Simulation summary

| Formula | Space group | Method | Result |
|---|---|---|---|
| Ru$_5$TaZr$_2$Si$_2$ | P4/mbm, #127 | r²SCAN | absolute value of the nuclear quadrupole coupling constant of tantalum 107 MHz; frequency of the uppermost Ta NQR line 23.0 MHz; principal EFG component V$_{zz}$ at the Si site -0.76 ×10²¹ V/m²; quadrupole asymmetry parameter for silicon 0.28 |
| Ba2Ag3InSb4 | P-4m2 | r²SCAN+rVV10 | absolute value of the nuclear quadrupole coupling constant of indium 133 MHz; frequency of the uppermost In NQR line 22.2 MHz |
| MoSc$_6$Sb$_2$ | P$\bar{6}$2m, #189 | r²SCAN | absolute value of the nuclear quadrupole coupling constant of antimony 0.526 MHz; frequency of the uppermost Sb NQR line 0.158 MHz |
| GaMgSr$_4$ | C2/c, #15 | r²SCAN | absolute value of the nuclear quadrupole coupling constant of gallium 38.2 MHz; frequency of the uppermost Ga NQR line 19.4 MHz |
| CaMg3Bi3 | R-3 | r²SCAN+rVV10 | absolute value of the nuclear quadrupole coupling constant of magnesium 1.47 MHz; frequency of the uppermost Mg NQR line 0.419 MHz; principal EFG component V$_{zz}$ at the Bi site 21.5 ×10²¹ V/m²; quadrupole asymmetry parameter for bismuth 0.45; absolute value of the nuclear quadrupole coupling constant of bismuth 219 MHz; frequency of the uppermost Bi NQR line 35.9 MHz |
| MoLaF$_6$ | C2/m, #12 | r²SCAN+U | absolute value of the nuclear quadrupole coupling constant of molybdenum 3.79 MHz; frequency of the uppermost Mo NQR line 1.08 MHz |
| Sn$_3$GaCu$_4$La$_2$ | P$\bar{4}$m2, #115 | r²SCAN | absolute value of the nuclear quadrupole coupling constant of gallium 30.4 MHz; frequency of the uppermost Ga NQR line 15.2 MHz |
| Sn$_3$Rh$_2$CoMg$_3$ | P$\bar{6}$2m, #189 | r²SCAN | absolute value of the nuclear quadrupole coupling constant of cobalt 88.5 MHz; frequency of the uppermost Co NQR line 19.0 MHz; principal EFG component V$_{zz}$ at the Rh site 1.25 ×10²¹ V/m²; quadrupole asymmetry parameter for rhodium 0.00; principal EFG component V$_{zz}$ at the Sn site 11.9 ×10²¹ V/m²; quadrupole asymmetry parameter for tin 0.66 |
| Sc$_2$La$_2$Ge$_2$H | I4/mmm, #139 | r²SCAN | absolute value of the nuclear quadrupole coupling constant of scandium 7.47 MHz; frequency of the uppermost Sc NQR line 1.60 MHz; principal EFG component V$_{zz}$ at the Ge site -1.06 ×10²¹ V/m²; quadrupole asymmetry parameter for germanium 0.00; absolute value of the nuclear quadrupole coupling constant of germanium 5.04 MHz; frequency of the uppermost Ge NQR line 0.839 MHz |
| AlAuTa | I4mm, #107 | r²SCAN | absolute value of the nuclear quadrupole coupling constant of aluminum 3.53 MHz; frequency of the uppermost Al NQR line 1.06 MHz |
| MgCaSrSbAs | Cmc2$_1$, #36 | r²SCAN+rVV10 | absolute value of the nuclear quadrupole coupling constant of calcium 1.60 MHz; frequency of the uppermost Ca NQR line 0.338 MHz; principal EFG component V$_{zz}$ at the Mg site -0.92 ×10²¹ V/m²; quadrupole asymmetry parameter for magnesium 0.77; absolute value of the nuclear quadrupole coupling constant of magnesium 4.43 MHz; frequency of the uppermost Mg NQR line 1.22 MHz |
| TaRb$_2$Cl$_4$F$_2$ | C2/m, #12 | r²SCAN+rVV10 | absolute value of the nuclear quadrupole coupling constant of tantalum 1219 MHz; frequency of the uppermost Ta NQR line 261 MHz; principal EFG component V$_{zz}$ at the F site 2.03 ×10²¹ V/m²; quadrupole asymmetry parameter for fluorine 0.22 |
| Co$_2$ThGe$_2$ | I4/mmm, #139 | r²SCAN | absolute value of the nuclear quadrupole coupling constant of cobalt 31.8 MHz; frequency of the uppermost Co NQR line 6.82 MHz; principal EFG component V$_{zz}$ at the Ge site 8.70 ×10²¹ V/m²; quadrupole asymmetry parameter for germanium 0.00; absolute value of the nuclear quadrupole coupling constant of germanium 41.2 MHz; frequency of the uppermost Ge NQR line 6.87 MHz |
| GaTi$_6$Sb$_2$ | P$\bar{6}$2m, #189 | r²SCAN | absolute value of the nuclear quadrupole coupling constant of antimony 71.4 MHz; frequency of the uppermost Sb NQR line 21.4 MHz |
| CrZnNaCl$_6$ | P$\bar{3}$1c, #163 | r²SCAN+U | absolute value of the nuclear quadrupole coupling constant of zinc 1.53 MHz; frequency of the uppermost Zn NQR line 0.459 MHz; principal EFG component V$_{zz}$ at the Cr site 0.109 ×10²¹ V/m²; quadrupole asymmetry parameter for chromium 0.06; absolute value of the nuclear quadrupole coupling constant of chromium 0.397 MHz; frequency of the uppermost Cr NQR line 0.198 MHz |
| Ga$_2$InCdSr | I$\bar{4}$m2, #119 | r²SCAN | absolute value of the nuclear quadrupole coupling constant of gallium 7.45 MHz; frequency of the uppermost Ga NQR line 4.01 MHz |
| SnIn$_2$Rb$_2$O$_6$ | C2/m, #12 | r²SCAN | absolute value of the nuclear quadrupole coupling constant of indium 149 MHz; frequency of the uppermost In NQR line 24.8 MHz; principal EFG component V$_{zz}$ at the Sn site 6.77 ×10²¹ V/m²; quadrupole asymmetry parameter for tin 0.08 |
| C$_{15}$H$_{17}$NO$_2$S | P$\bar{1}$, #2 | r²SCAN+rVV10 | absolute value of the nuclear quadrupole coupling constant of sulfur 6.24 MHz; frequency of the uppermost S NQR line 3.18 MHz |
| NbLaCa$_2$O$_6$ | Pc, #7 | r²SCAN | absolute value of the nuclear quadrupole coupling constant of niobium 23.0 MHz; frequency of the uppermost Nb NQR line 3.67 MHz |
| SrNa$_2$GeI$_6$ | R3, #146 | r²SCAN+rVV10 | absolute value of the nuclear quadrupole coupling constant of germanium 0.217 MHz; frequency of the uppermost Ge NQR line 0.036 MHz |
| La$_6$SbP$_3$S$_2$ | C2/m, #12 | r²SCAN+rVV10 | absolute value of the nuclear quadrupole coupling constant of sulfur 0.683 MHz; frequency of the uppermost S NQR line 0.389 MHz |
| ZrHfCa$_2$O$_6$ | P2$_1$/c, #14 | r²SCAN | absolute value of the nuclear quadrupole coupling constant of hafnium 455 MHz; frequency of the uppermost Hf NQR line 94.6 MHz; principal EFG component V$_{zz}$ at the Zr site 2.38 ×10²¹ V/m²; quadrupole asymmetry parameter for zirconium 0.48; absolute value of the nuclear quadrupole coupling constant of zirconium 10.1 MHz; frequency of the uppermost Zr NQR line 2.92 MHz |
| PaLa$_2$Rb$_2$Se$_6$ | C2/m, #12 | r²SCAN+rVV10 | absolute value of the nuclear quadrupole coupling constant of lanthanum 28.0 MHz; frequency of the uppermost La NQR line 6.00 MHz |
| Bi$_2$Eu$_4$O | I4/mmm, #139 | r²SCAN+rVV10 | absolute value of the nuclear quadrupole coupling constant of oxygen 2.28 MHz; frequency of the uppermost O NQR line 0.684 MHz |